| compound | space group | case | functional | remark | result |
|---|---|---|---|---|---|
| the gas-phase dissociation SnCl(OMe)⁻ → Sn(OMe) + Cl⁻ | - | - | ωB97M-V//ωB97X-D3(BJ) | not checked against measurements | reaction energy for dissociation at 0 K 1.68 eV |
| bare W(110) | - | MoO2Cl2 adsorbed, 1.13 nm² cell | transition-state theory on rev-vdW-DF2//r²SCAN+rVV10 | this method missed its lab check on desorption; the adsorbed molecule has a nearly broken bond | Arrhenius activation energy of molecular desorption at 250 °C 4.51 eV; log10 k_des (k_des in s⁻¹) for desorption of the intact molecule at 150 °C -35.7; log10 k_des (k_des in s⁻¹) for desorption of the intact molecule at 250 °C -25.4; log10 k_des (k_des in s⁻¹) for desorption of the intact molecule at 350 °C -18.4; log10 k_des (k_des in s⁻¹) for desorption of the intact molecule at 450 °C -13.4 |
| Mo (110), bare | - | reaction C3H9Si* + H2 → C3H10Si + H* at a full inhibitor layer of chlorotrimethylsilane (bound by SiMe3Cl → SiC3H9* + Cl*; 2.0 per nm²), in-plane cell area 1.54 nm² | r²SCAN+rVV10 | the saddle covers only an earlier part of the step | Bader charge of the reacting Si atom at the transition state 1.81 e |
| TiCl₄ on Ge(100)-(2×1) with each dimer atom capped by a single Cl | - | adsorbed without dissociation, 0.78/nm² | HSE06-D3//r²SCAN+rVV10 | not checked against measurements | adsorption energy E_ads (negative = exothermic) -0.40 eV |
| a-SiO₂ slab with 4.1 surface OH per nm² | - | reaction O-H* + Ru(EtCp)2 → O-Ru(EtCp)* + EtCpH (Ru(EtCp)2 = bis(ethylcyclopentadienyl)ruthenium) at a full inhibitor layer of 1,3-diisopropylimidazol-2-ylidene (bound by IiPr + H* → C9H17N2*; 0.7 per nm²), in-plane cell area 1.45 nm² | HSE06-D3(BJ)//r²SCAN+rVV10 | not checked against measurements; one patch of a glass that a learned potential made; the slab has a lower form | E_TS − E(separated reactants) 1.12 eV; surface reaction barrier starting from the adsorbed state 2.08 eV; reaction energy from the separated reactants to the adsorbed products 0.43 eV; overall energy change of reaction from isolated reactants to isolated products 2.14 eV |
| Ru (0001), bare | - | (ethylcyclopentadienyl)(pyrrolyl)ruthenium adsorbed on a full inhibitor layer of butanethiol (bound by BuSH → C4H9S* + ½ H2; 5.7 per nm²), less one molecule per cell,, 1.57 nm² surface unit cell, gas-phase pressure of 10 Pa | transition-state theory on optB88-vdW//r²SCAN+rVV10 | not checked against measurements; with estimated vibrations | base-10 logarithm of the equilibrium fractional coverage of the intact adsorbate at 250 °C, without reactions -6.4 |
| hydrogenated amorphous silicon, with 10% H (modelled as H12Si108) | - | reaction Si-Si + NH3 → Si-NH2 + H-Si of one molecule with one Si-Si bond, at one 2.37 Å bond picked as typical, with the attacked Si bonded to 4 Si, and the leaving Si to 4 Si at angles of 90°, 96° and 116° to the bond | PBE0-D3(BJ) on r²SCAN+rVV10 geometries | a learned potential made the glass | calculated band gap at Γ of the host cell before the molecule is added 2.33 eV; calculated supercell band gap at Γ with the unreacted molecule nearby 2.30 eV; calculated Γ-point band gap of the product supercell 2.31 eV |
| In-Ga-Zn oxide (amorphous, 2:1:2 metal atomic ratio) | - | In atom (bonded to 5 O at 2.07 to 2.20 Å), sample 4, generated by quenching, no defect introduced | r²SCAN with semicore states | such values missed their lab check, which had only other elements; a learned potential made the glass | ¹¹⁵In C_Q -156 MHz |
| gas-phase dissociative electron attachment e⁻ + Sb(iPr)Cl2 → SbCl2⁻ + iPr | - | - | r²SCAN-D4//ωB97X-D3(BJ) | not checked against measurements; a ground state's spin is unsure | thermochemical threshold E_th(0 K) 0.30 eV |
| one Mo atom on free-standing graphene with a divacancy whose 4 rim atoms are replaced by N and O in turn | - | - | r²SCAN+rVV10 | not checked against measurements; leaving the opening costs more; a lower state that displaces an atom of the sheet isn't counted | cross-layer diffusion barrier from the global-minimum site 1.45 eV |
| amorphous InGaZnO4 with 6.9 OH per nm² | - | tetrakis(dimethylamido)hafnium adsorbed on a full inhibitor layer of butanethiol (bound by BuSH + OH* → C4H9S* + H2O; 5.2 per nm²), 1.16 nm² cell | rev-vdW-DF2//r²SCAN+rVV10 | not checked against measurements; one patch of a glass that a learned potential made; the slab has a lower form | energy change on adsorption of the intact molecule (negative if bound) -0.66 eV |
| wurtzite GaN | P6₃mc | Cd-Si pair (Cd_Ga–Si_Ga), total magnetization (μB): 1 for q = +1, 0 for q = 0 | HISS | this method missed its lab check | transition level ε(+/0) measured from the VBM 0.39 eV; transition level ε(+/0) measured down from the CBM 3.67 eV |
| the gas-phase reaction HfCl3(dmp) → HfCl3 + dmp | - | dmp: 3-dimethylaminopropyl | a collision-limit estimate on CCSD(T)//PBE0-D3(BJ) | not checked against measurements | log10(k∞,max/s⁻¹) at 200 °C -23.5; log10(k∞,max/s⁻¹) at 300 °C -15.7; log10(k∞,max/s⁻¹) at 400 °C -10.3 |
| monoclinic ZrO₂ | P2₁/c | C-H pair (C_O–Hᵢ), charge +1, at a 3-fold site of O, C1 symmetry, local vibrational mode: the highest of 3, mainly a stretch of C-H | HSE06 at r²SCAN's lattice | - | harmonic wavenumber 3110 cm-1 |
| amorphous Si₃₆F₈O₆₈ representing fluorosilicate glass (SiOF) with 7 at.% F | - | reaction Si-O + H2O → Si-OH + H-O of one molecule with one Si-O bond, at one typical 1.62 Å bond of the attacked SiO4 unit, leaving O shared by 2 Si with a bond angle of 135°, molecule adjacent prior to reaction | r²SCAN+rVV10 | the glass is a bond-switching model | net charge on the attacked Si by Bader partitioning 3.27 e; Bader charge of the leaving oxygen -1.63 e; net Bader charge on the reacting molecule's O -1.25 e; Bader charge on the transferred H atom 0.62 e |
| 4H-SiC | P63mc | Ba on Si's site, 4H polytype, quasi-cubic (k) Si site, charge -2, no free-carrier scattering, 1e20 defects/cm³, averaged over directions | PBEsol (partly with r²SCAN force constants) + T-matrix and Boltzmann transport | the same calculation in r2SCAN missed its lab check on dopants that give free carriers; from a small supercell, whose images affect the defect strongly | phonon thermal conductivity at room temperature with the defect's mass mismatch but unchanged force constants 152 W m-1 K-1 |
| gaseous IrCp(N2) | - | name: (cyclopentadienyl)(dinitrogen)iridium | PBE0-D3(BJ)//ωB97X-D3(BJ) | not checked against measurements | VIE 6.85 eV; adiabatic ionisation potential (AIP) 6.70 eV; vertical electron affinity (VEA) 0.96 eV; adiabatic electron affinity EA_ad 1.25 eV; anion vertical electron detachment energy (VEDE) 1.32 eV |
| periclase (MgO) | - | interstitial C atom (Cᵢ), under the most favourable growth conditions for the dopant, Δμ_C = 0 eV relative to the elemental phase | r²SCAN with HSE06 band edges | a lower state may be missing; an unsure finite-size correction; not checked against measurements | formation energy (charge +4, Fermi level at VBM) -1.59 eV |
| amorphous In-Zn oxide (In:Zn = 1:1) | - | O atom (of a hydroxyl; neighbours Zn at 2.01 Å (which has 4 O), In at 2.15 Å (5 O), In at 2.23 Å (7 O); H at 0.997 Å; 1.0 Å from the defect) at interstitial H (charge -1; as a hydroxyl; nearest metals Zn at 2.4 Å, Zn at 2.5 Å, In at 2.5 Å, In at 2.6 Å and In at 2.7 Å) | DFT-r2SCAN | such values missed their lab check; a learned potential made the glass; it may ionize in a larger cell; metals trap two of the electrons, and in HSE06 such forms are almost never as stable as charge +1; includes a lasting rearrangement of the glass | ¹⁷O quadrupole coupling constant (C_Q) -4.01 MHz; EFG asymmetry parameter η 0.54 |
| free-standing hexagonal BN monolayer with one B atom replaced by Cu | - | - | rev-vdW-DF2 | such values missed their lab check | transition level ε(0/−) measured from the VBM 2.34 eV; (0/-1) transition level referenced to vacuum -3.63 eV |
| the gas-phase dissociation Pt(PF3)4 → Pt(PF3)3 + PF3 | - | - | ωB97M-V//ωB97X-D3(BJ) | not checked against measurements | BDE at 0 K 1.26 eV |
| HfO₂ on Si(110) with an interfacial SiO₂ layer | - | Si atom (bonded to 4 O at 1.60 to 1.64 Å; 4.0 Å from the defect's centre; 1.4 Å into the amorphous SiO2 from the Si/SiO2 interface at the channel's upper face) at a Si dangling bond (backed by three Si, a centre of the Pb family) (charge 0; spin moment 1 μB; 0.9 Å into the Si from the Si/SiO2 interface at the channel's upper face) in a stack | PBEsol ΔSCF on HSE06 geometries | atoms' shifts narrowly missed their lab check; one small model of the interface; the frozen core made Si's shifts 12% too large in test molecules; includes this model's interface dipole | Si 2p initial-state shift with respect to the average binding energy in the interior of the silicon without the defect 1.12 eV; final-state relaxation part of the Si 2p chemical shift vs. the average line inside defect-free silicon 1.67 eV |
| Al | Fm3̄m | freestanding (111) thin film (t = 0.69 nm), thickness: 3 atomic layers, top-side adsorbate: ordered H at 7.3 atoms/nm², temperature: 300 K, transport direction: [12̄1] | RPBE on rescaled r²SCAN geometries | not checked against measurements | ballistic electrical conductance per unit width with a rigid -0.2 eV shift of the Fermi level 7.38 G₀/nm; ballistic electrical conductance per unit width with a rigid -0.1 eV shift of the Fermi level 7.87 G₀/nm; ballistic electrical conductance per unit width with a rigid +0.1 eV shift of the Fermi level 7.61 G₀/nm; ballistic electrical conductance per unit width with a rigid +0.2 eV shift of the Fermi level 8.26 G₀/nm |
| fluorinated anatase TiO2(101), with 5.2 terminal F and 5.2 bridging F per nm² | - | etch step *TiF2 + *O + HF(g) + HF(g) → *TiF2-F + *O-H + HF(g) (HF splitting its H-F bond over TiF2 and O, with a second HF as the proton's relay), A_cell = 1.16 nm² | RPBE//r²SCAN+rVV10 | not checked against measurements | E_act (adsorbed reactants → TS) 1.76 eV; relative TS energy (separated reactants = 0) 1.66 eV; reverse barrier from the adsorbed products 0.58 eV |
| Si₀.₅Ge₀.₅(100)-(2×1), with one Cl on each dimer atom | - | etch step Cl2(g) → Cl (near the surface, with no covalent bond to it) + Cl (on a further Si), with none of the surface's bonds parted (the first reaction of Cl2 near the Si-Si back bond of (*Si)SiCl3; once the site has reacted with 2 Cl2), 1.22 nm² slab cell | r²SCAN+rVV10 | not checked against measurements; includes the strain of a crowded layer; one random arrangement of the alloy | initial-state adsorption energy E_ads (negative values indicate binding) -0.20 eV; reaction energy ΔE_r from the isolated reactants to the product 0.76 eV |
| gas-phase reaction PH2Et → PH3 + C2H4 | - | - | transition-state theory on r²SCAN-D4//PBE0-D3(BJ) | not checked against measurements | base-10 logarithm of the high-pressure limiting rate constant (in s⁻¹) at 200 °C -16.5; base-10 logarithm of the high-pressure limiting rate constant (in s⁻¹) at 300 °C -11.2; base-10 logarithm of the high-pressure limiting rate constant (in s⁻¹) at 400 °C -7.5 |
| Si-Si bond cleavage in Si(OH)₃-SiH₂OH (a cluster model of silicon) by F⁻ in aqueous solution | - | 1 M etchant, 3 more waters treated explicitly, associative channel | PBE0-D3(BJ)/SMD//B3LYP-D4 | this method missed its lab check | G(reactant complex) − G(separated reactants) at 25 °C 1.3 kJ/mol; Gibbs energy of activation Δ‡G for TS1 measured from the isolated reactants (formation of the Si-F bond, 25 °C) 37.3 kJ/mol; relative Gibbs energy of intermediate 1 (adduct, 25 °C, separated reactants = 0) 25.0 kJ/mol; Gibbs free energy of TS2 (Si–Si bond cleavage) relative to the separated reactants at 25 °C 61.7 kJ/mol; Gibbs energy of the 2nd intermediate with respect to the infinitely separated reactants at 25 °C (bond ruptured, new group attached to the centre) 33.6 kJ/mol; free energy of the H-transfer transition state TS3 relative to the isolated reactants at 25 °C 34.2 kJ/mol |
| CH₃CH₂CHC* → CH₃CHCHC* + H* on the Si-terminated Mo₃Si(110) surface | - | - | rev-vdW-DF2 | not checked against measurements | reaction energy at infinite separation of the adsorbed species 0.23 eV |
| non-crystalline Si₂N₂O | - | reaction Si-N + H2O → Si-OH + H-N of one molecule with one Si-N bond, attack at the Si of one SiN4 unit, 1.75 Å bond taken as typical, leaving N shared by 3 Si at 109° and 121° to this bond | r²SCAN+rVV10 | this method missed its lab check on reaction energies; a learned potential made the glass; the attacked bond doesn't fully break | reaction Gibbs energy at 25 °C and 1 bar partial pressure of each gas 1.70 eV; reaction Gibbs energy at 400 °C and 1 bar partial pressure of each gas 2.34 eV; reaction Gibbs energy at 900 °C and 1 bar partial pressure of each gas 3.16 eV |
| gas-phase reaction IrCp(CO)(N2) → IrCp(N2) + CO | - | - | PBE0-D3(BJ) | - | initial-state Ir-C bond length for the ligand that is lost 1.835 Å; total Wiberg-Mayer bond order to the leaving ligand 1.19; reciprocal of the compliance constant of the bond that breaks 442 N/m; net Bader charge on the leaving group in the reactant -0.21 e; bond snapping energy (electronic, unrelaxed fragments) 314 kJ/mol |
| 2×1 reconstruction of Si(100) with one OH and one H coadsorbed on each dimer and OH at the same end of every dimer in a row | - | reaction MoO2Cl2 → MoOCl2(H)* + O* (in which the surface's Si-Si bond parts, with what it took from the surface in brackets), 1.18 nm² surface unit cell, gas-phase pressure of 10 Pa | transition-state theory on optB88-vdW//r²SCAN+rVV10 | r2SCAN+rVV10 missed its lab check on sticking probabilities; other bonds change too; with estimated vibrations | log10(net TOF / s⁻¹) at 150 °C, without competing reactions -4.5; log10(net TOF / s⁻¹) at 250 °C, without competing reactions -3.9; log10(net TOF / s⁻¹) at 350 °C, without competing reactions -3.4; log10(net TOF / s⁻¹) at 450 °C, without competing reactions -3.1 |
| gas-phase formation of BHCl₂ and AlH₂Cl from BCl₃ and AlH₃ via ligand exchange | - | - | CCSD(T)//ωB97X-D3(BJ) | not checked against measurements | 298 K enthalpy of the transition structure for elementary step 2 of 2 on the singlet PES relative to infinitely separated reactants -95.9 kJ/mol |